Computed values

At the transition-state theory on RPBE with r²SCAN+rVV10's prefactor level, a single Pt adatom at a close-packed step of Au(100) (remark: the same calculation in r2SCAN+rVV10 missed its lab check on barriers; the adatom is metastable, as it's lower once it enters or rearranges the surface) shows a hop frequency per pathway on the terrace at 25 °C of 7.5e-06 s⁻¹, a hop frequency per pathway on the terrace at 100 °C of 0.025 s⁻¹, a hop frequency per pathway on the terrace at 250 °C of 250 s⁻¹ and a hop frequency per pathway on the terrace at 400 °C of 42000 s⁻¹.
At the transition-state theory on RPBE with r²SCAN+rVV10's prefactor level, one Sb adatom at the triangular-microfaceted B step of the Ag(111) surface (remark: the same calculation in r2SCAN+rVV10 missed its lab check on barriers; only a scale, as the barrier is under 3 kT) shows a hop frequency per pathway on the terrace at 25 °C of 4.8e+11 s⁻¹, a hop frequency per pathway on the terrace at 100 °C of 6.2e+11 s⁻¹, a hop frequency per pathway on the terrace at 250 °C of 8.4e+11 s⁻¹ and a hop frequency per pathway on the terrace at 400 °C of 1e+12 s⁻¹.